Simulation summary

Compound & Symmetry & System & Functional & Surface energy γ [J m⁻²] \\
\hline
Sr5Ni2Pd11 & R-3m & (01-12) surface & r2SCAN meta-GGA & 1.14 \\